UFeAs₂ in No. 129 | DFT-LDA (remark: doubtful) | maximum local spin moment: 0.000 μB
WRh₂Cu in No. 139, (100) surface, film thickness 9.6 Å | MS1 | work function Φ: 4.85 eV